Calculated properties

When wurtzite GaN doped with 66.7% Sc on the cation sites (no applied stress, one quasirandom Sc32Ga16N48 supercell, single-domain homogeneous reversal by way of the h-BN-type structure) is calculated with r2SCAN meta-GGA (remark: not checked against measurements), the switching barrier is 12.7 meV per formula unit and the energy of the reversed state relative to the start, with the dopants left in place is 0.9 meV per formula unit.